Calculated properties

Formula  Case  Theory  Remark  Result
OH-terminated α-cristobalite SiO₂(101) with 4.9 single Si-OH groups per nm²  band of the symmetric C-H stretch of CH3 bonded to In (2 modes per cell) at the reacting site after the step O-SiMe3* + InMe3 → O-InMe2* + SiMe4 (earlier: SiMe3(NMe2) binds at O-H and loses NMe2 as HNMe2), lateral cell size 1.6 nm²  r2SCAN+rVV10  not checked against measurements; the product may have lower forms  IR intensity per cell with the field normal to the surface 3.7 km/mol
otherwise H-passivated (110) surface of Si  band of the Si-H stretch of SiH bonded to Ge and two Si (one mode per cell) at the reacting site after the step Br* + H* → HBr(g) (at two bonded surface atoms (Ge-Br and Ge-H)), lateral cell size 1.3 nm²  PBEsol  not checked against measurements; the product may have lower forms; rough, from few k-points  in-plane infrared intensity I_x + I_y per cell 77 km/mol
β-Si₃N₄(0001) (NH₂: 6.0 nm⁻², NH: 6.0 nm⁻²)  band of the C-C stretch of CH bonded to two C and Ru (mixed with the skeletal bend at CH bonded to two C and Ru; C-C stretch of CH2 bonded to two C; the lower in wavenumber of 2 such; one mode per cell) at the reacting site after the step Ru(chd)(CO)3 → Ru(chd)(CO)2* + CO (chd = 1,3-cyclohexadiene), lateral cell size 1.5 nm²  r2SCAN+rVV10  not checked against measurements; the product may have lower forms  IR intensity per cell with the field normal to the surface 0.2 km/mol